[ωB97X-D3(BJ)] the gas-phase protolysis WO(OH)3Cl + H2O → WO(OH)4 + HCl: W–Cl interatomic distance for the bond that reacts in the first reactant = 2.38 Å, Mayer's bond order for the reacting tungsten-chlorine bond in the first-listed reactant = 0.90, Hirshfeld charge of W in the first reactant = 0.86 e, length of the reacting H–O bond in the second reactant = 0.96 Å, Mayer's bond order for the reacting hydrogen-oxygen bond in the second-listed reactant = 1.00
[rev-vdW-DF2] (101)-oriented alpha-cristobalite SiO2 with 4.9 Q3 Si-OH surface sites per nm², band of the bend of OH bonded to Si (mixed with the Si-O stretch of OH bonded to Si; motion of the slab's own bonds; the 3rd highest in wavenumber of 3 such; one mode per cell) at the reacting site after the step Ta-O-H* + HfCl4 → Ta-O-HfCl3* + HCl (earlier: TaCl5 binds at O-H and loses Cl as HCl, then H2O replaces the grafted group's Cl with OH, releasing HCl (four times)), 1.6 nm² cell (remark: such values missed their lab check in r2SCAN+rVV10; the product may have lower forms): ν̃_harm = 852 1/cm
[r2SCAN on r2SCAN+rVV10 geometries] bare monoclinic HfO2(001), surface O atom (bonded to 2 Hf, and to N of the adsorbate; 0.3 Å below the adsorbate-free surface's top heavy atom) beside intact adsorbed N2O, coverage 0.95 per nm² (remark: the surface is metastable, as it has a lower form): atoms-in-molecules (AIM) charge on O in the ground state = -0.82 e, Q_Bader of O (final state, incl. core-hole charge) = -0.50 e
[r2SCAN+rVV10] clean (0001) face of Al2O3 in the alpha phase, Cl atom (bonded to Ga, and to Al of the surface; one of 3 alike) of intact adsorbed GaCl3, coverage 0.73 per nm²: internuclear distance of the chlorine-gallium bond = 2.39 Å, adsorbate–surface Cl–Al bond length = 2.27 Å, height above the topmost non-hydrogen atom of the adsorbate-free surface = 2.5 Å
[r2SCAN on HSE06 geometries] w-aluminum nitride, nickel substitutional on aluminum, charge -1, spin 1, about Cs symmetry, nucleus: Ni with 4 N at 2.01 to 2.03 Å, part of the defect and with the most spin: site spin magnetisation (Voronoi-cell integration) = 1.619 electrons
[HSE06 on r2SCAN geometries] amorphous ternary oxide containing indium and gallium in a mole ratio of 1 to 2, O atom (bonded to 2 In and 1 Ga; 2.42 Å from the defect) at interstitial H (charge -1; as a hydroxyl; nearest metals Ga at 2.4 Å, Ga at 2.6 Å, In at 2.7 Å, Ga at 2.9 Å and In at 2.9 Å) (remark: such values missed their lab check; a learned potential made the glass; metals trap two of the electrons, and in HSE06 such forms are almost never as stable as charge +1; includes a lasting rearrangement of the glass): ¹⁷O QCC (C_Q) = 4.11 MHz
[PBEsol] ruthenium [Fm-3m, cubic], in shear on (001) along [100], other stresses relaxed (remark: past the first instability in r2SCAN): true stress in shear at 7% strain = 18.2 GPa, true stress in shear at 10.5% strain = 25.9 GPa, true stress in shear at 14% strain = 32.2 GPa, true stress in shear at 17.5% strain = 36.9 GPa, true stress in shear at 21% strain = 39.3 GPa, true stress in shear at 21.9% strain = 39.4 GPa
[LAK on r2SCAN geometries] amorphous oxide with a metal composition of In:Ga:Zn = 1:2:1, Zn atom (bonded to 4 O; 3.86 Å from the defect) at interstitial H (charge -1; as a hydroxyl; nearest metals Ga at 2.4 Å, Ga at 2.4 Å, In at 2.8 Å, Ga at 2.9 Å and Ga at 3.0 Å) (remark: such values missed their lab check; a learned potential made the glass; it may ionize in a larger cell; metals trap two of the electrons, and in HSE06 such forms are almost never as stable as charge +1; includes a lasting rearrangement of the glass): C_Q(⁶⁷Zn) = -19.7 MHz
[rev-vdW-DF2//r2SCAN+rVV10] hydroxylated bixbyite In2O3(111) bearing 3.4 bridging OH groups per nm², reaction O-H* + SiCl4 → O-SiCl3* + HCl (first ligand exchange), 1.78 nm² cell (remark: r2SCAN+rVV10 missed its lab check on barriers; a barrierless path may exist; a higher saddle may lie on the way; the saddle covers only a later part of the step; the saddle covers only part of the step): reverse activation energy relative to the adsorbed products = 0.01 eV
[HSE06 on r2SCAN geometries] amorphous ternary oxide containing indium and zinc in a mole ratio of 2 to 1, O atom (bonded to 4 In; 2.71 Å from the defect) at an O vacancy holding two H (charge 0; as two H on metals; the missing O was bonded to 4 In; nearest metals In at 2.1 Å, In at 2.3 Å, In at 2.4 Å, In at 2.8 Å and Zn at 3.7 Å) (remark: such values missed their lab check; a learned potential made the glass): ¹⁷O QCC (C_Q) = -2.23 MHz
[r2SCAN with half a core hole] amorphous oxide with a metal composition of In:Ga:Zn = 1:3:6, O atom (neighbours Zn at 1.97 Å (which has 4 O), Zn at 2.04 Å (4 O), In at 2.09 Å (5 O), In at 2.33 Å (6 O); 2.45 Å from the defect) at an O vacancy (charge 0; the missing O was bonded to 1 Ga and 3 Zn; nearest metals Ga at 1.4 Å, Zn at 1.7 Å, Zn at 1.8 Å, Zn at 2.5 Å and Zn at 3.5 Å) (remark: such values missed their lab check; a learned potential made the glass): O K-edge absorption onset shift relative to the same atom without the defect = -0.02 eV, shift of the intensity-weighted mean energy of the O K-edge absorption vs. the same atom with the defect absent = 0.03 eV
[ωB97M-V//r2SCAN+rVV10] hydroxylated monoclinic ZrO2(-111) with 2.3 terminal OH, 2.3 bridging OH and 2.3 H2O per nm², reaction O-H* + AlMe2(OiPr) → O-AlMe(OiPr)* + CH4 (first ligand exchange), 1.33 nm² cell (remark: not checked against measurements; other bonds change too): energy of adsorption before reaction, with negative values for bound states = -2.57 eV
[optB88-vdW on rev-vdW-DF2 geometries] adsorbate-free Mo(110) surface, ordered monolayer of the alcohol C8H18O (R-OH → RO* + ½ H2, R = octyl), 4.77 molecules per nm², 1 per cell (remark: not checked against measurements): energy change per molecule on reaction of the gas with the uncoated surface (negative if energy is released) = -2.54 eV
[PBEsol on rescaled r2SCAN geometries] ruthenium monosilicide [Pm-3m, cubic], substrate-free layer, 3.06 nm thick, parallel to the (100) plane, 21 atomic layers, both faces Si-terminated (remark: not checked against measurements): E − E_bulk per atom (0 K, μ of excess atoms set to that of diamond-cubic Si) = 0.110 eV atom⁻¹, E_excess/A_nominal at 0 K (surplus atoms vs. diamond Si) = 2.19 J m⁻²
[RPBE on rescaled r2SCAN geometries] WC [P-6m2], Br migration by the interstitial mechanism, at rest Br takes a site of C and pushes that atom out (remark: not checked against measurements; the small cell strains the interstitial, raising its energy; the small cell strains the saddle, raising its energy; a lower path may have been missed): E_m (3D diffusion, without ZPE) = 6.10 eV, E_m for 3D diffusion (incl. r2SCAN ZPE) = 6.09 eV
[r2SCAN-D4//ωB97X-D3(BJ)] the gas-phase insertion RhCl3 + SiHCl → Rh(SiHCl2)Cl2 (remark: the same calculation in ωB97M-V missed its lab check on transition metals' reaction enthalpies; a ground state's spin is unsure): enthalpy of reaction at 298 K = -378.5 kJ/mol
[r2SCAN ΔSCF] amorphous ternary oxide containing gallium and zinc in a mole ratio of 1 to 2, metal atom (of those within 4 Å) whose 1s level changes most at interstitial H (charge +1) (remark: not checked against measurements; a learned potential made the glass; some sites include a lasting rearrangement of the glass): Zn 2p ΔBE spread (1σ over the 17 selected sites that are Zn) = 0.39 eV
[PBEsol ΔSCF on r2SCAN geometries] hexagonal germanium dioxide, missing germanium atom adjacent to a phosphorus substitutional on germanium, charge -1, atom: Ge with 5 O at 1.77 to 1.94 Å, 3.1 Å from the defect (remark: such values missed their lab check): Ge 2p XPS chemical shift relative to the defect-free host = -0.69 eV
[PBEsol ΔSCF on r2SCAN+rVV10 geometries] hydroxylated cubic bixbyite Y2O3(111) (3.1 bridging OH/nm²), Cl atom (in ClMoO2; bonded to Mo, and to Y of the surface) of reacted MoO2Cl2 (split into ClMoO2 (on O and Y) and Cl (on Y)), coverage 0.52 per nm² (remark: not checked against measurements; other products may be lower): Cl 2p3/2 binding energy minus that of Cl bonded to Mo in gaseous MoO2Cl2 = -3.92 eV
[ωB97X-D3(BJ)] gas-phase proton-transfer reaction TiCl4 + CH3CH2OH → Ti(CH3CH2O)Cl3 + HCl: S(TS) − S(separated reactants) at 298 K and 1 bar on the singlet spin surface = -157.6 J/(mol K), vibrational zero-point component of Δ‡H on the singlet PES referenced to the separated reactants = -10.0 kJ/mol
[r2SCAN with HSE06 band edges] AlGa7As8 [F-43m, cubic], antimony substitutional on arsenic, an ordered alloy, on the 16e site with 4 Ga neighbours at a mean 2.46 Å: stable dopant charge state q (the only one) = 0.00 e
[HSE06] Zn3MgSe4 [P-43m, cubic], arsenic substitutional on zinc, an ordered alloy: minimum stable charge state = -1 e
[PBEsol] a 4-atom Al cluster on TiN(111), with a full layer of F in the places of the next N, lowest form found, unreacted with the surface (remark: the same calculation in r2SCAN+rVV10 missed its lab check; rests on an intact structure that is metastable against reacting with the surface; an idealized termination): E_f/atom, referenced to the bulk metal = 1.99 eV, E_b = (E_slab + n E_atom − E_cluster/slab)/n = 1.82 eV, energy to split into supported clusters of 2 and 2 atoms = 2.42 eV
[r²SCAN] HZO [Pc, monoclinic], missing oxygen atom adjacent to a lanthanum substitutional on hafnium, polar orthorhombic phase, Hf and Zr in alternate (001) planes, charge -3, on the O site with 2 Hf at 2.04 to 2.13 Å and 1 Zr at 2.17 Å (remark: such values missed their lab check): O 1s initial-state CLS (binding-energy scale, perfect-crystal reference) of one atom at a distance of 2.4 Å from the defect centre = -0.59 eV, O 1s initial-state CLS (binding-energy scale, perfect-crystal reference) of one atom at a distance of 2.6 Å from the defect centre = -0.55 eV, initial-state ΔE_B(O 1s), defective minus perfect crystal, for a single atom 2.7 Å from the defect centre (lower signed value of 2 site types there) = -0.61 eV, initial-state O 1s core-level binding energy shift relative to the pristine crystal for an atom 2.7 Å from the defect center (higher value of 2 inequivalent site types at that distance) = -0.07 eV, O 1s initial-state CLS (binding-energy scale, perfect-crystal reference) of one atom at a distance of 2.9 Å from the defect centre = -0.58 eV, O 1s initial-state CLS (binding-energy scale, perfect-crystal reference) of one atom at a distance of 3.0 Å from the defect centre = -0.21 eV
[HSE06-D3(BJ)//r2SCAN+rVV10] otherwise hydrogen-terminated Ge(001) 2x1 surface, reaction GeH3SiH3(g) → GeH3* + SiH3* (dissociative adsorption) at the two atoms of one dimer (bare Ge and bare Ge), 2.56 nm² cell (remark: r2SCAN+rVV10 missed its lab check on barriers): barrier height referenced to the adsorbed state = 0.47 eV, E_TS − E(separated reactants) = -0.26 eV, barrier for the reverse reaction = 2.07 eV, overall activation energy, largest rise from any state to a later one = 0.47 eV
[RPBE//rev-vdW-DF2] reaction RhCp(CO)2* → RhCp(CO)* + CO* on Rh(211) precovered with 1.7 (Cp) per nm², 1.78 nm² cell (remark: the layer rearranges into a higher form than its reference, and a lower one may exist; the search may have missed a lower arrangement of the layer): TS energy vs. gas-phase reactant = -1.12 eV, difference in gas-referenced transition-state energy between the covered and clean surfaces (covered − clean) = 1.33 eV
[r2SCAN+rVV10] GaP(110) slab, otherwise clean, reaction AsH3(g) + CH3* → AsH2* + CH4(g) (exchange with a surface group; the molecule's H atom bonds to the surface group's C atom, and the rest of the molecule stays on the surface) at a surface Ga atom, a neighbouring P bears H, 1.25 nm² cell (remark: its k-points omit Γ, so the gap may be too wide): energy of the slab's lowest unoccupied state relative to the vacuum level after reaction and removal of any gas-phase product = -3.87 eV
[HSE06] periclase (magnesium oxide), platinum substitutional on magnesium, charge -1, spin 1/2, about D4h symmetry: spin population summed over all Mg atoms = 0.00 electrons, spin population summed over all O atoms = 0.26 electrons, spin population summed over all Pt atoms = 0.75 electrons